First-principles data

hydroxylated (0001) surface of α-Al2O3 with OH coverages of 5.1 nm⁻² (terminal) and 5.1 nm⁻² (bridging), surface Al atom (bonded to 6 O; 3.3 Å below the surface's top heavy atom; one of 14 alike) by r2SCAN ΔSCF on r2SCAN+rVV10 geometries → core-level Al 2p3/2 binding-energy shift (relative to the substrate's own line) -0.26 eV, initial-state part of the Al 2p3/2 shift (relative to the substrate's own line) -0.38 eV, final-state (screening) part of the Al 2p3/2 shift (relative to the substrate's own line) 0.12 eV
clean (110)-oriented RuAl surface, surface Al atom (bonded to 6 Ru and 2 Al, and to 2 F of the adsorbate; 0.2 Å above the adsorbate-free surface's top heavy atom) beside reacted SF6 (split into F3S (on Ru), 2 × F (on Al and Ru) and F (on Al)), adsorbed at a surface density of 1.00 × 10¹⁴ per cm² by r2SCAN ΔSCF on r2SCAN+rVV10 geometries (remark: its lab check passed, but had no case like this; other products may be lower) → core-level Al 2p3/2 binding-energy shift (relative to the substrate's own line) 1.42 eV, initial-state part of the Al 2p3/2 shift (relative to the substrate's own line) 1.24 eV, final-state (screening) part of the Al 2p3/2 shift (relative to the substrate's own line) 0.18 eV
clean (110)-oriented NiAl surface, Al atom (bonded to H and N, and to 2 Ni of the surface) of intact adsorbed AlH3(NMe3), adsorbed at a surface density of 1.08 × 10¹⁴ per cm² by PBEsol ΔSCF on r2SCAN+rVV10 geometries (remark: not checked against measurements) → core-level Al 2p3/2 binding-energy shift (relative to Al bonded to 3 H and N in gaseous AlH3(NMe3), after adding the adsorbate-free surface's work function) -0.44 eV